CCSD(T)//ωB97X-D3(BJ) run on gas-phase dissociative electron attachment e⁻ + SiMeCl3 → SiCl3⁻ + CH3 (remark: not checked against measurements) finished: thermodynamic energy threshold E_thr at 0 K = 1.11 eV